formula & space group & method & remark & E$_f$ [eV/atom] & experiment \\
\hline
MgAs$_4$ & P2$_1$/c & r2SCAN+rVV10 & doubtful: it includes the strain energy of another functional's geometry & -0.3 & MgAs4 (P41212): formation enthalpy -126 kJ/mol (298 K) \\
SnGe$_2$Se$_2$Te & P3m1 & LDA & doubtful: it includes the strain energy of another functional's geometry & -0.3 & - \\
Mn2FePtNi4Pd4 & P1 & PBEsol & - & -0.1 & - \\
Al$_3$Zn$_2$ & P$\bar{3}$m1 & PBEsol & - & 0.0 & - \\
Mo$_4$S$_5$Se$_2$Te & Pm & SCAN+rVV10 & doubtful: it includes the strain energy of another functional's geometry & -0.8 & - \\
Sn$_2$FeZr$_6$ & P$\bar{6}$2m & r2SCAN+rVV10 & - & -0.4 & - \\
Pb$_3$Ir$_4$Ge & Pmm2 & r2SCAN-L & doubtful: it includes the strain energy of another functional's geometry & 0.1 & - \\
CaYCu$_2$Ge$_2$ & P$\bar{3}$m1 & r²SCAN & - & -0.6 & - \\
Ti$_2$ZrHfS$_4$Se$_4$ & C2/m & vdW-DF-cx & doubtful: it includes the strain energy of another functional's geometry & -1.4 & - \\
Ga$_2$ZnPdLa & I$\bar{4}$m2 & r2SCAN+SOC & doubtful: it includes the strain energy of another functional's geometry & -0.7 & - \\
Ga$_4$AlInPAs$_5$ & Cm & PBEsol & - & -0.3 & - \\
MgPb$_4$S$_5$ & I4 & PBEsol & - & -0.7 & - \\
Co$_2$PdPt$_3$Si$_6$ & Pmm2 & PBEsol & - & -0.6 & - \\
Nb6MoCr & I4/mmm & SevenNet-0 (machine-learned potential) & - & 0.0 & - \\
MoPAs & C2/m & r2SCAN+SOC & doubtful: it includes the strain energy of another functional's geometry & -0.4 & - \\
CaS$_2$O$_6$ & R3 & SevenNet-l3i5+D3(BJ) (machine-learned potential) & - & -1.8 & - \\